{"formula": "hexagonal Na2O3Se", "sg": "P63, No. 173", "xc": "DFT (PBE)", "calculated density [g cm⁻³]": 3.28, "crystal binding energy relative to isolated atoms [eV atom⁻¹]": 3.78, "observed": "Na2O3Se (monoclinic, P21/c): density 3.4 g/cm³"}